DFT results

r2SCAN+rVV10//rev-vdW-DF2 run on Co(0001) with an adlayer of O atoms, 0.85 nm² surface supercell (remark: not checked against measurements; its magnetic state may differ from rev-vdW-DF2's) finished: E_f per adsorbate at 4.7 nm⁻² (average, referenced to O2(g)) = -2.85 eV, E_f per adsorbate at 7.1 nm⁻² (average, referenced to O2(g)) = -2.71 eV, E_f per adsorbate at 9.4 nm⁻² (average, referenced to O2(g)) = -2.41 eV, E_f per adsorbate at 11.8 nm⁻² (average, referenced to O2(g)) = -2.23 eV, E_f per adsorbate at 14.1 nm⁻² (average, referenced to O2(g)) = -2.07 eV, E_f per adsorbate at 15.3 nm⁻² (average, referenced to O2(g)) = -2.00 eV
r2SCAN+rVV10 run on Ti(NMe2)4 adsorbed on Ge(100)-(2×1), with one Cl on each dimer atom, molecular adsorption, coverage 0.78 nm⁻² (remark: the gap nearly closes, so it's sensitive to the cell and method; at best metastable, as a reacted form is lower in r2SCAN+rVV10) finished: surface distortion energy = 0.01 eV, adsorbate distortion energy = 0.03 eV, ΔE_int of the deformed adsorbate and slab = -0.65 eV, nonlocal dispersion contribution to the adsorption energy = -0.45 eV
HSE06 run on polar orthorhombic (space group No. 29) ZrO2 co-substituted with Gd (3.12% of cation sites) and Ga (3.12% of cation sites) plus compensating O-site vacancies (1.56% of O sites), zero external stress, random alloy modelled by one Zr30GdGaO63 SQS (remark: not checked against measurements) finished: polycrystalline bulk modulus in the Hill approximation = 200 GPa, shear modulus (Voigt–Reuss–Hill average) = 95 GPa
r2SCAN run on hexagonal TaSi2 (P6_222, No. 180), interstitial ruthenium (Ru_i) diffusion finished: transition-state ruthenium magnetic moment = 0.0 μB, V_rel (saddle point) = 19.8 Å^3, shortest Ru-Si interatomic distance at the saddle point = 2.19 Å, shortest Ru-Ta interatomic distance at the saddle point = 2.55 Å
PBEsol ΔSCF on r2SCAN+rVV10 geometries run on Si(100)-(2×1), with one H on each dimer atom, O atom (in O2S; bonded to S, and to Si of the surface) of reacted SO2 (inserted into a surface Si-Si bond), coverage 0.85 per nm² (remark: its lab check passed, but had no case like this; other products may be lower) finished: O 1s BE (vs. E_vac of the adsorbate-free surface, one-point calibration to experiment) = 536.36 eV
transition-state theory on rev-vdW-DF2//r2SCAN+rVV10 run on W (110), bare, reaction AlMe3 → C3H8Al* + H* (by C-H scission; AlMe3 = trimethylaluminium) at a full inhibitor layer of butanethiol (bound by BuSH → C4H9* + S* + ½ H2; 2.7 per nm²), 1.48 nm² supercell, gas pressure 10 Pa (remark: not checked against measurements; its electronic state is in doubt; the inhibitors move aside, over an unknown barrier; with estimated vibrations) finished: common logarithm of the rate coefficient for the reverse process (per second) at 250 °C = -2.8
r2SCAN run on β-Ga2O3 (C2/m) with 2.78% Br occupancy of the O sublattice (N_Br = 1.6×10²¹ cm⁻³), periodic array of neutral dopants, site beside 3 Ga (1 of them tetrahedral), at the undoped r2SCAN lattice (remark: not checked against measurements; forms that distort the whole host were lower) finished: SOC-induced change in EF − E_CBM (undoped host, rigid-band approximation, same electron concentration) = 0.000 eV
r2SCAN run on polar orthorhombic (space group No. 29) HfO2 co-substituted with Gd (6.25% of cation sites) and Si (3.12% of cation sites) plus compensating O-site vacancies (1.56% of O sites), zero external stress, random alloy modelled by one Hf29Gd2SiO63 SQS (remark: not checked against measurements) finished: cell length a = 5.261 Å, b-axis lattice parameter = 5.056 Å, c = 5.087 Å